Computed values

When ThRh3 [Pm-3m] is calculated with r2SCAN, the field gradient Vzz (Th) is 0.00 ×10²¹ V/m², the field gradient Vzz (Rh) is -8.48 ×10²¹ V/m² and the field gradient's asymmetry (Rh) is 0.00. We ran r2SCAN on SrGa2P2 [R-3m] and found that its field gradient Vzz (Sr) is -0.83 ×10²¹ V/m², its field gradient's asymmetry (Sr) is 0.00, its quadrupole coupling size (Sr) is 6.10 MHz, its highest NQR line (Sr) is 1.02 MHz, its field gradient Vzz (Ga) is -6.54 ×10²¹ V/m² and its field gradient's asymmetry (Ga) is 0.00.